{"formula": "CaAu₆Ge₂", "sg": "P4/mmm", "case": "neutral calcium interstitial (Caᵢ), 36-atom cell", "xc": "hybrid DFT (HSE06)", "DOS within ~0.4 eV of EF [states/eV per atom]": 0.257}
{"formula": "TaMoAs4", "sg": "P2/m", "xc": "hybrid DFT (HSE06)", "DOS within ~0.4 eV of EF [states/eV per atom]": 0.219}